DFT results

Calculations on triuranium octoxide [#65] with r²SCAN+U yield an electron density of states mass of 27 m_e, an effective density of conduction states at 300 K of 3.4e+21 per cm³, a distance to the next conduction band of its spin of 0.00 eV, a hole mass of 42 m_e, a hole density of states mass of 16 m_e and an effective density of valence states at 300 K of 1.6e+21 per cm³. Calculations on ScAgBi2 [#123] with DFT (r2SCAN) yield a volume of 24 Å³/atom.